MACE-MPA-0 (machine-learned potential) predicts that ordered ZrS₁.₂₅Se₀.₇₅ (Cm) has a Hill-averaged shear modulus G_H of 18.54 GPa, a VRH Young's modulus of 45.78 GPa, a VRH Poisson's ratio of 0.235, a polycrystalline P-wave velocity of 3.599 km s⁻¹, an aggregate shear-wave velocity V_S of 2.119 km s⁻¹ and an elastic Debye temperature θ_D of 237.4 K.
PET-OMat-S (machine-learned potential) gives hcp silver (P6₃/mmc) a Hill-averaged shear modulus G_H of 24.48 GPa, a VRH Young's modulus of 67.15 GPa, a C11 of 118.8 GPa, a C12 of 74.16 GPa, a C13 of 64.63 GPa and a C33 of 138.6 GPa. Experimentally, Ag (Fm-3m) has a shear modulus of 29 GPa (polycrystal, cast block, average over directions, torsion) and a Young's modulus of 75 GPa (annealed).
PET-OMat-S (machine-learned potential) predicts that N₄V₃Zr (Cmmm) (remark: not the ground state) has a Hill-averaged shear modulus G_H of 139.6 GPa, a VRH Young's modulus of 356.4 GPa, a VRH Poisson's ratio of 0.277, a polycrystalline P-wave velocity of 8.374 km s⁻¹, an aggregate shear-wave velocity V_S of 4.652 km s⁻¹ and an elastic Debye temperature θ_D of 724.4 K.
PET-OMat-S+D3(BJ) (machine-learned potential) gives InGa3Te4 (P3m1) a Hill-averaged shear modulus G_H of 16.37 GPa, a VRH Young's modulus of 41.02 GPa, a C11 of 65.54 GPa, a C12 of 21.45 GPa, a C13 of 12.30 GPa and a C33 of 38.03 GPa.
PBEsol predicts that inverse perovskite Ba₃OPb has a Hill-averaged shear modulus G_H of 27.09 GPa, a VRH Young's modulus of 66.17 GPa, a C11 of 74.63 GPa, a C12 of 22.00 GPa, a C44 of 27.62 GPa and a VRH Poisson's ratio of 0.221.
PET-MAD-S 1.6 (machine-learned potential) gives ordered Sn₀.₂₅Ge₀.₃₇₅Si₀.₃₇₅ (Cm) a Hill-averaged shear modulus G_H of 36.99 GPa and a VRH Young's modulus of 92.81 GPa.
SevenNet-l3i5 (machine-learned potential) gives CrMoC2 (Pmm2) a Hill-averaged shear modulus G_H of 169.5 GPa, a VRH Young's modulus of 445.6 GPa, a VRH Poisson's ratio of 0.315, a polycrystalline P-wave velocity of 9.125 km s⁻¹, an aggregate shear-wave velocity V_S of 4.744 km s⁻¹ and an elastic Debye temperature θ_D of 746.8 K.
PBE gives ordered In₀.₇₅Ga₀.₂₅P (P4̄3m) a Hill-averaged shear modulus G_H of 34.84 GPa, a VRH Young's modulus of 88.27 GPa, a C11 of 94.22 GPa, a C12 of 47.46 GPa and a C44 of 45.53 GPa.
MACE-MPA-0 (machine-learned potential) gives WC-type molybdenum monocarbide a Hill-averaged shear modulus G_H of 146.3 GPa, a VRH Young's modulus of 387.4 GPa, a C11 of 548.4 GPa, a C12 of 225.7 GPa, a C13 of 258.2 GPa and a C33 of 758.3 GPa.
MACE-MPA-0 (machine-learned potential) gives GeMgNi₂ (Fm3̄m) a Hill-averaged shear modulus G_H of 31.73 GPa, a VRH Young's modulus of 87.63 GPa, a C11 of 142.5 GPa, a C12 of 112.8 GPa, a C44 of 52.49 GPa and a VRH Poisson's ratio of 0.381.
MACE-MPA-0 (machine-learned potential) gives Co₂CuTe₄ (Fd3̄m) a Hill-averaged shear modulus G_H of 30.41 GPa, a VRH Young's modulus of 79.86 GPa, a C11 of 111.8 GPa, a C12 of 51.00 GPa, a C44 of 30.40 GPa and a VRH Poisson's ratio of 0.313.
CHGNet 0.3.0 (machine-learned potential) predicts that CuHf₂LaO₆ (P4/mmm) has a Hill-averaged shear modulus G_H of 43.07 GPa, a VRH Young's modulus of 119.4 GPa, a C11 of 283.8 GPa, a C12 of 91.94 GPa, a C13 of 131.8 GPa and a C33 of 302.4 GPa.